Computed values

When ZnCoC4N4Se4 [I-4] is calculated with HSE06, the directional harmonic mean hole mass ⟨1/m<sub>h</sub>*⟩⁻¹ is 3.048 m0 and the maximum spin magnetic moment on a single atom is 2.513 Bohr magnetons. When demicheleite-(Cl) (BiSCl) is calculated with LDA, the directional harmonic mean hole mass ⟨1/m<sub>h</sub>*⟩⁻¹ is 0.621 m0. When Al<sub>3</sub>In<sub>3</sub>P<sub>2</sub>As<sub>4</sub> [P3m1, #156] is calculated with PBEsol+D3(BJ), the directional harmonic mean hole mass ⟨1/m<sub>h</sub>*⟩⁻¹ is 0.164 m0. We ran r2SCAN+D3(BJ) on C6Cl8O4 [P-1] (remark: doubtful) and found that its directional harmonic mean hole mass ⟨1/m<sub>h</sub>*⟩⁻¹ is 6.394 m0. When HfSrS<sub>3</sub> [R-3, #148] is calculated with revTPSS, the directional harmonic mean hole mass ⟨1/m<sub>h</sub>*⟩⁻¹ is 0.609 m0. We ran rVV10 on C<sub>6</sub>H<sub>6</sub>N<sub>2</sub>O<sub>2</sub>Te [P-1, #2] and found that its directional harmonic mean hole mass ⟨1/m<sub>h</sub>*⟩⁻¹ is 2.165 m0. When TaSn<sub>2</sub>LaO<sub>6</sub> [Fm-3m, #225] is calculated with vdW-DF-C09, the directional harmonic mean hole mass ⟨1/m<sub>h</sub>*⟩⁻¹ is 0.447 m0. When Sn<sub>2</sub>GeSeTe<sub>2</sub> [P3m1, #156] is calculated with GLLB-SC, the directional harmonic mean hole mass ⟨1/m<sub>h</sub>*⟩⁻¹ is 0.257 m0. We ran HSE06 on dolomite-type MgCdC2O6 [R-3] (-3% uniaxial strain along [11-20]) (remark: doubtful) and found that its directional harmonic mean hole mass ⟨1/m<sub>h</sub>*⟩⁻¹ is 2.546 m0. We ran rSCAN on MgC<sub>2</sub> [P4<sub>2</sub>/mnm, #136] (remark: doubtful) and found that its directional harmonic mean hole mass ⟨1/m<sub>h</sub>*⟩⁻¹ is 1.426 m0. We ran r²SCAN on a two-dimensional structure of Sb<sub>4</sub>S<sub>3</sub>Se<sub>3</sub> (biaxial in-plane strain ε = +4%) and found that its directional harmonic mean hole mass ⟨1/m<sub>h</sub>*⟩⁻¹ is 0.484 m0, its strain energy is 13.73 meV per atom and its average in-plane stress σ<sub>2D</sub> (+ tensile, − compressive) is 1.395 N/m. We ran GGA-PBEsol on Pb<sub>3</sub>STe<sub>2</sub> [Immm, #71] (under biaxial strain of +1.5% in the (010) plane) and found that its directional harmonic mean hole mass ⟨1/m<sub>h</sub>*⟩⁻¹ is 0.122 m0, its strain energy is 5.533 meV per atom and its average in-plane stress (σ<sub>xx</sub> + σ<sub>yy</sub>)/2 (tensile > 0) is 1.868 GPa. When C<sub>18</sub>H<sub>12</sub>N<sub>4</sub> [P-1, #2] is calculated with HSE06+D3(BJ) (remark: doubtful), the directional harmonic mean hole mass ⟨1/m<sub>h</sub>*⟩⁻¹ is 0.768 m0. We ran GGA-PBEsol on Ga₂SeSTe [Cc] and found that its directional harmonic mean hole mass ⟨1/m<sub>h</sub>*⟩⁻¹ is 0.457 m0 and its median optical transition energy is 4.692 eV. When Zr<sub>3</sub>HfO<sub>8</sub> [P-4m2, #115] is calculated with r²SCAN (remark: doubtful), the directional harmonic mean hole mass ⟨1/m<sub>h</sub>*⟩⁻¹ is 1.553 m0. When C6H8Cl2N2Pt [P2/c] is calculated with rMS-RPBEl (remark: doubtful), the directional harmonic mean hole mass ⟨1/m<sub>h</sub>*⟩⁻¹ is 0.630 m0. Experiment gives unstrained SnS (orthorhombic, Pnma) a hole mass of 0.95 m_e (density-of-states). When beta-SnS [Cmcm] (+1% biaxial strain in the (010) plane) is calculated with r²SCAN, the directional harmonic mean hole mass ⟨1/m<sub>h</sub>*⟩⁻¹ is 0.141 m0, the strain energy is 1.755 meV per atom and the average in-plane stress (σ<sub>xx</sub> + σ<sub>yy</sub>)/2 (tensile > 0) is 1.158 GPa. We ran rVV10 on SnBrI [Pnma, #62] (under biaxial strain of +1.5% in the (001) plane) and found that its directional harmonic mean hole mass ⟨1/m<sub>h</sub>*⟩⁻¹ is 0.556 m0, its strain energy is 1.196 meV per atom and its average in-plane stress (σ<sub>xx</sub> + σ<sub>yy</sub>)/2 (tensile > 0) is 0.359 GPa. When Zn<sub>5</sub>SeTe<sub>4</sub> [Cm, #8] is calculated with LDA, the directional harmonic mean hole mass ⟨1/m<sub>h</sub>*⟩⁻¹ is 0.195 m0. We ran TASK on C<sub>4</sub>S<sub>6</sub> [P2<sub>1</sub>/c, #14] (under biaxial strain of -1% in the (010) plane) and found that its directional harmonic mean hole mass ⟨1/m<sub>h</sub>*⟩⁻¹ is 2.510 m0. When weberite CrNiNa<sub>2</sub>F<sub>7</sub> (under biaxial strain of -0.5% in the (001) plane) is calculated with r²SCAN (remark: doubtful), the directional harmonic mean hole mass ⟨1/m<sub>h</sub>*⟩⁻¹ is 6.873 m0. When CsRbHgTe [P-43m] is calculated with r²SCAN, the directional harmonic mean hole mass ⟨1/m<sub>h</sub>*⟩⁻¹ is 0.984 m0 and the E − E(F-43m ordering) is -8.137 meV per atom. We ran r2SCAN+D3(BJ) on C<sub>16</sub>H<sub>28</sub>CuN<sub>2</sub>O<sub>2</sub> [C2/c, #15] (remark: doubtful: the cell isn't fully relaxed) and found that its directional harmonic mean hole mass ⟨1/m<sub>h</sub>*⟩⁻¹ is 5.742 m0 and its maximum spin magnetic moment on a single atom is 0.614 Bohr magnetons. We ran HSE06 on CaPAsO<sub>6</sub> [P312, #149] (remark: doubtful) and found that its directional harmonic mean hole mass ⟨1/m<sub>h</sub>*⟩⁻¹ is 5.432 m0. When Ag<sub>4</sub>Y<sub>4</sub>Se<sub>3</sub>STe<sub>4</sub> [Pm, #6] (shear strain of +5.4% between the [001] and [010] directions) is calculated with r2SCAN+D3(BJ)-ATM, the directional harmonic mean hole mass ⟨1/m<sub>h</sub>*⟩⁻¹ is 0.610 m0, the strain energy is 5.028 meV per atom and the shear stress τ is 1.083 GPa. When ZrHfS<sub>3</sub>Se [Pm, #6] is calculated with vdW-DF2, the directional harmonic mean hole mass ⟨1/m<sub>h</sub>*⟩⁻¹ is 0.859 m0, the Voigt–Reuss–Hill shear modulus is 19.15 GPa, the Young's modulus (Voigt–Reuss–Hill average) is 47.75 GPa and the ν (Hill average) is 0.247. When MnS [P42/mnm] (at 10 GPa) is calculated with r²SCAN (remark: doubtful: the gap is so narrow that the bands may be inverted), the directional harmonic mean hole mass ⟨1/m<sub>h</sub>*⟩⁻¹ is 0.585 m0. We ran GLLB-SC on RhC<sub>6</sub>N<sub>6</sub>H<sub>3</sub> [P-31m, #162] (under biaxial strain of +2.4% in the (0001) plane) and found that its directional harmonic mean hole mass ⟨1/m<sub>h</sub>*⟩⁻¹ is 3.601 m0. We ran GGA-PBEsol on V<sub>2</sub>LiNaSe<sub>3</sub>S [C2/m, #12] (biaxially strained by +3% in the (001) plane, cell otherwise fixed) (remark: doubtful: the gap is so narrow that the bands may be inverted) and found that its directional harmonic mean hole mass ⟨1/m<sub>h</sub>*⟩⁻¹ is 1.219 m0. We ran SCAN on tetragonal beta-Bi<sub>2</sub>O<sub>3</sub> (remark: doubtful) and found that its directional harmonic mean hole mass ⟨1/m<sub>h</sub>*⟩⁻¹ is 2.263 m0. When Al<sub>4</sub>GaAs<sub>5</sub> [I-4m2, #119] (+1% [110] uniaxial strain) is calculated with r²SCAN, the directional harmonic mean hole mass ⟨1/m<sub>h</sub>*⟩⁻¹ is 0.257 m0, the strain energy is 0.580 meV per atom and the uniaxial stress σ (positive in tension) is 0.838 GPa. When CClN [Pmmn, #59] is calculated with HSE06+D3 (remark: doubtful), the directional harmonic mean hole mass ⟨1/m<sub>h</sub>*⟩⁻¹ is 4.430 m0.